DFT results

InGaZnO4 (amorphous, quench rate = 270 K/ps), Zn atom (bonded to 5 O; 3.59 Å from the defect) at interstitial H (charge -1; as H on metal; nearest metals In at 1.8 Å, In at 2.8 Å, Zn at 3.1 Å, Ga at 3.1 Å and Zn at 3.3 Å) by r2SCAN (remark: not checked against measurements; a learned potential made the glass; usually not the lowest form at this charge; without the cell's charged background, about 0.2 eV higher per unit of positive charge; with the core hole its sign may differ) → Zn 1s binding energy shift in the initial-state approximation, relative to the Zn mean in the pristine film 0.01 eV, initial-state zinc 1s core-electron binding energy minus that of the same atom without the defect 0.19 eV
amorphous SiO2 bearing 4.1 silicon-bound CH3 groups per square nanometer, O atom (in O2; bonded to O, and to C of the surface) of reacted O2 (turned into CH3O2 (with CH3 from the slab, on Si)), surface concentration Γ = 0.69 nm⁻² by r2SCAN on r2SCAN+rVV10 geometries (remark: one small patch, and a learned potential made the glass; other products may be lower; less sure, as electrons probably drifted into a level that the hole pulls down) → Bader charge on O in the core-hole state, including the charge of the hole -0.33 e, screening electrons gained by the adsorbate with the core hole (Bader count, which overstates charge transfer) 0.42